Computed values

Formula & Method & Remark & Thermochemical threshold E$_{th}$(0 K) [eV] \\
\hline
the gas-phase dissociative electron attachment e⁻ + BF3(NHMe2) → BF3⁻ + HNMe2 & r2SCAN-D4//ωB97X-D3(BJ) & not checked against measurements & 1.60 \\
e + B(NH$_3$) → NH$_3$+ + B- + e (ion-pair production, gas phase) & CCSD(T)//ωB97X-D3(BJ) & not checked against measurements; the neutral has a lower form & 10.36 \\